rev-vdW-DF2 predicts that subsurface H interstitial in Mo(111) (adsorbate density 9.7 H nm⁻² (5/cell), lowest-energy subsurface position of the weakest-bound atom for depths down to 2.15 Å, remaining adsorbates on the surface) has a H vibrational frequency (lowest of three modes, frozen lattice) of 1001 cm⁻¹, a vibrational wavenumber of H in the frozen host (intermediate mode of three) of 1404 cm⁻¹ and a H vib. freq. (fixed host, max. of 3 modes) of 1483 cm⁻¹.